{"formula": "Ti2HfMoSi4", "sg": "Pmm2", "xc": "vdW-DF-cx", "volume [Å³ per atom]": 15}